Calculated properties

1. intermetallic Y₅Pd₂In₄ (space group Pbam, No. 55), neutral vacancy on the Pd sublattice (VPd), Pd-rich: DFT-r2SCAN energy of formation 2.13 eV
2. LaZnSbO (space group P4/nmm, No. 129), neutral vacancy on the Zn sublattice (VZn), Zn-rich: DFT-r2SCAN energy of formation 0.55 eV
3. L12 Cu3Ag (space group Pm-3m), neutral Cu vacancy, Cu-rich: DFT-r2SCAN energy of formation 0.77 eV
4. intermetallic Y₂Au₂Pb (space group P4₂/mnm, No. 136), neutral vacancy on the Au sublattice (VAu), Au-rich: DFT-r2SCAN energy of formation 1.63 eV
5. CaSi2B2O8 (space group Pnma), neutral Ca vacancy, Ca-rich: DFT-r2SCAN energy of formation 11.83 eV
6. Sc2InS (space group R-3m), neutral S vacancy, S-rich: DFT-r2SCAN energy of formation 5.01 eV
7. intermetallic MoIr₃ (space group P6₃/mmc, No. 194), neutral vacancy on the Ir sublattice (VIr), Ir-rich: DFT-r2SCAN energy of formation 2.38 eV
8. CuInTeS (space group Cc, No. 9), neutral vacancy on the Te sublattice (VTe), Te-rich: r2SCAN+rVV10 energy of formation 1.90 eV
9. Ba5Si2As (space group I4/mcm), neutral As vacancy, As-rich: DFT-r2SCAN (remark: Another defect let the crystal relax to a form that is 6 meV per atom lower, so the crystal is unstable at 0 K) energy of formation 3.76 eV
10. Al₅C₃N (space group P6₃/mmc, No. 194), neutral vacancy on the N sublattice (VN), N-rich: DFT-r2SCAN energy of formation 5.01 eV
11. intermetallic NdMg₂Pd₉ (space group P4/mmm, No. 123), neutral vacancy on the Mg sublattice (VMg), Mg-rich: DFT-r2SCAN energy of formation 3.14 eV
12. Y₂ZnS₄ (yttrium zinc sulfide) (space group Pnma, No. 62), neutral vacancy on the S sublattice (VS), site 8d at 0.17 0.52 0.25, S-rich: DFT-r2SCAN energy of formation 4.11 eV
13. MnCl2·H2O (space group Pnma), neutral Mn vacancy, Mn-rich: r2SCAN+U+rVV10 energy of formation 5.49 eV
14. SrZrO₃ (strontium zirconium oxide) (space group Pnma, No. 62), neutral vacancy on the Zr sublattice (VZr), Zr-rich: DFT-r2SCAN energy of formation 16.13 eV
15. MgZnSe₂ (magnesium zinc selenide) (space group R3m, No. 160), neutral vacancy on the Zn sublattice (VZn), Zn-rich: r2SCAN+rVV10 energy of formation 4.15 eV
16. GaAlAsP (space group R3m), neutral Al vacancy, Al-rich: DFT-r2SCAN energy of formation 4.62 eV
17. RbBe2(BO3)F2 (space group R-3c), neutral O vacancy, O-rich: DFT-r2SCAN energy of formation 7.27 eV
18. sphalerite-type CdSe, neutral vacancy on the Cd sublattice (VCd), Cd-rich: r2SCAN+rVV10 energy of formation 3.79 eV
19. InAlN₂ (indium aluminum nitride) (space group Pmc2₁, No. 26), neutral vacancy on the Al sublattice (VAl), Al-rich: DFT-r2SCAN energy of formation 9.48 eV
20. CuAu-ordered GaAlN₂, neutral vacancy on the Ga sublattice (VGa), Ga-rich: DFT-r2SCAN energy of formation 7.42 eV
21. Ta₄AlC₃ MAX phase, neutral vacancy on the Ta sublattice (VTa), site 4e at 0 0 0.16, Ta-rich: DFT-r2SCAN energy of formation 2.78 eV
22. Zn₈Se₇S (space group F4̄3m, No. 216), neutral vacancy on the S sublattice (VS), S-rich: DFT-r2SCAN energy of formation 4.15 eV
23. Ti5Ga4 (space group P63/mcm), neutral Ti vacancy, site 6g at 0.28 0 0.25, Ti-rich: DFT-r2SCAN energy of formation 1.36 eV
24. B2 YCd (space group Pm3̄m, No. 221), neutral vacancy on the Y sublattice (VY), Y-rich: DFT-r2SCAN energy of formation 2.02 eV